Compound; Method; Remark; Result
beryllium oxide (11−20)–indium(101) interface; r2SCAN+rVV10 with HSE06 band edges; -; electron barrier 4.81 eV
Hf5Ge3 on AlGaN2(0001); r2SCAN with HSE06 band edges; this method failed its lab check; "electron barrier 0.83 eV; hole barrier 3.35 eV"
β-Ga2O3(010)–VPt2 interface; r2SCAN with HSE06 band edges; this method failed its lab check; "electron barrier 0.38 eV; hole barrier 3.80 eV"
cubic copper(I) iodide (110)/tetragonal AlInAs2(100) [zincblende (110)] heterointerface; r2SCAN+rVV10; not checked against measurements; "valence offset (film less substrate) 0.29 eV; conduction offset (film less substrate) 0.69 eV"
niobium(110) contact to gallium selenide monolayer; r2SCAN+rVV10 with HSE06 band edges; "the sheet didn't stay whole; this method failed a lab check: a barrier's change between two contacts, against spectra"; "electron barrier 1.371 eV; hole barrier 1.617 eV"
amorphous zirconia covered by crystalline scandium, with 2 interfacial O atoms per nm²; r2SCAN with HSE06 band edges; "a learned potential made the glass; doubtful"; hole barrier 4.365 eV
1L-PtSeTe/1L-Mo0.25W0.75S2; r2SCAN+rVV10 with HSE06 band edges; this method failed a lab check: barrier for holes; hole barrier from the lower sheet into the upper -1.063 eV
silicon(111)–Sc2Pt interface; r2SCAN; -; interface energy -0.04 J/m²
F-43m ZnSe(110) on Pmc21 AlGaN2(100) [wurtzite (11-20)]; r2SCAN+rVV10; -; "work of separation 0.78 J/m²; shortest distance across 2.02 Å; interface dipole 0.13 eV"
Fd-3m LaPt2(100) on Cmcm ZrGe2(010); r2SCAN+rVV10; -; shortest distance across 2.55 Å
Nb(110) on HfO2(−111) (baddeleyite structure); r2SCAN+rVV10; this method failed a lab check: a work of adhesion's change between two substrates; "work of separation 1.92 J/m²; work of adhesion (at most twice the metal's surface energy) 1.92 J/m²; contact angle 103 degrees"
diamond(111)–Zr2Ag interface; r2SCAN with HSE06 band edges; this method failed its lab check; "electron barrier 3.78 eV; hole barrier 1.52 eV"
rhombohedral indium monoselenide (0001) with a trigonal Ti3O(0001) overlayer; r2SCAN+rVV10 with HSE06 band edges; this method failed a lab check: a barrier's change between two metals on one substrate; "electron barrier 0.55 eV; hole barrier 0.57 eV"
cubic hafnium oxide (110) (distorted by relaxation)/rutile iridium oxide (100) interface; r2SCAN+rVV10; "an idealized interface; this method failed its lab check"; "inverse interface capacitance with frozen ions 2.4 m²/F; added equivalent oxide thickness with frozen ions 0.8 Å"
cubic ruthenium aluminide (110)/cubic cesium chloride (110) interface; r2SCAN+rVV10; this method failed a lab check: work of separation; work of separation 0.54 J/m²
P4/mmm MnIr(110) on P63/mmc Mg3BN3(10-10); r2SCAN+rVV10; -; "shortest distance across 1.97 Å; interface dipole 1.73 eV"